DFT results

When lithium iridium sulfide (LiIrS2) (P-3m1) is calculated with r²SCAN+D3(BJ), the average volume per atom is 15.5 A^3/atom. We ran DFT-PBEsol on keatite (SiO2) (P43212) (-4.5% strain along [110], no Poisson relaxation) and found that its uniaxial normal stress (compression negative) is -6.126 GPa. When Ga4BP5 (I-4m2) is calculated with GFN1-xTB (tight binding), the incompressibility is 81 GPa. We ran HSEsol on the Y-Os-Au compound Y3Os2Au (P4/mmm) and found that its average volume per atom is 20.2 A^3/atom. We ran DFT-HSE06 on iron aluminum gallium silicide (Fe6AlGaSi4) (P6/mmm) (remark: doubtful) and found that its heat of formation is -0.08 eV atom⁻¹. We ran DFT-r2SCAN on the Fe-Co-Ni compound FeCoNi6 (Cmcm) (+0.5% equibiaxial strain in (010)) and found that its electronic DOS in a window of about ±0.4 eV centered on the Fermi energy is 0.859 states/eV per atom, its spin polarization near the Fermi level is -68.76 %, its maximum atom-resolved spin moment is 3.195 Bohr magnetons, its energy difference ΔE with respect to the unstrained lattice is 0.517 meV atom⁻¹ and its half-trace of the in-plane stress tensor (compression negative) is 1.345 GPa. When manganese iron zirconium germanide (MnFeZrGe2) (I-4m2) is calculated with DFT-r2SCAN, the net magnetic moment μ is 1.01 μ_B/atom. When In6P4AsSb (P3m1) (pressurized to 3 GPa) is calculated with mBEEF, the average volume per atom is 26.4 A^3/atom. When Cs2CAs2 (I4/mmm) is calculated with DFT-r2SCAN, the min. optical phonon freq. at Γ (imag. as negative) is -30.20 cm^-1, the strong-absorption onset (α = 10 μm⁻¹) is 2.046 eV, the reflectance (589 nm) is 26.01 %, the 589 nm refractive index is 2.919, the imaginary refractive index (589 nm) is 0.651 and the 193 nm refractive index is 1.359. Measurements on NpBr3 (P63/m) find a formation enthalpy of -725 kJ/mol, or -1.88 eV/atom (hexagonal, 298 K). We ran DFT-PBEsol on neptunium bromide (NpBr3) (P63/m) and found that its heat of formation is -1.39 eV atom⁻¹. When aluminum gallium nitride (AlGaN2) (P3m1) is calculated with DFT (LDA), the computed band gap Eg is 1.96 eV. When Cr3NiP4 (Cc) is calculated with DFT-r2SCAN, the electronic DOS in a window of about ±0.4 eV centered on the Fermi energy is 0.432 states/eV per atom, the spin polarization near the Fermi level is -19.21 % and the maximum atom-resolved spin moment is 1.969 Bohr magnetons. We ran DFT-r2SCAN on the Ti-Ta-Fe compound TiTa4Fe5 (P4/mmm) (+1.2% equibiaxial strain in (001)) (remark: doubtful) and found that its electronic DOS in a window of about ±0.2 eV centered on the Fermi energy is 0.600 states/eV per atom, its spin polarization near the Fermi level is 59.95 % and its maximum atom-resolved spin moment is 1.527 Bohr magnetons. We ran MACE-MPA-0 (machine-learned potential) on the Ti-Au compound TiAu3 (Pmmn) and found that its heat of formation is -0.33 eV atom⁻¹. We ran AM05 on Pb4ZnSeTe4 (R3m) and found that its harmonic mean of the directional hole effective masses is 0.507 mₑ. When HfSiC2 (P63mc) is calculated with DFT-PBEsol (remark: without LO-TO splitting), the top zone-centre optical mode is 815 cm^-1. We ran MACE-MPA-0 (machine-learned potential) on LaOsAl4 (Pmma) (+1.2% biaxial strain in the (010) plane) and found that its average volume per atom is 19.5 A^3/atom. When hafnium iron silicide (Hf2FeSi) (Cmcm) is calculated with DFT-HSE06, the electronic DOS in a window of about ±0.2 eV centered on the Fermi energy is 0.336 states/eV per atom, the spin polarization near the Fermi level is 6.61 % and the maximum atom-resolved spin moment is 2.028 Bohr magnetons. We ran r²SCAN+D3(BJ) on C12H8N2O4 (P-1) (pressurized to 4 GPa) (remark: doubtful) and found that its harmonic mean of the directional hole effective masses is 4.712 mₑ. We ran DFT-r2SCAN on palladium cadmium oxide (Pd4CdO8) (R-3m) and found that its computed band gap Eg is 0.00 eV. When Mn5Sn6 (Immm) is calculated with PBEsol+DMFT (remark: not the ground state), the largest screened d-shell local moment in the paramagnetic phase is 3.144 Bohr magnetons and the max. instantaneous d moment is 3.361 Bohr magnetons. We ran DFT-r2SCAN on the Ni-Cu-Al compound Ni4CuAl3 (Pmmm) and found that its heat of formation is -0.51 eV atom⁻¹. When sodium indium hafnium fluoride (NaInHfF6) (P312) (+1% equibiaxial strain in (10-10)) is calculated with LC-ωPBE, the computed band gap Eg is 10.60 eV. When magnesium lead tin selenide (Mg2PbSnSe4) (Pmm2) is calculated with DFT (LDA) (remark: doubtful: it includes the strain energy of another functional's geometry), the heat of formation is -0.83 eV atom⁻¹.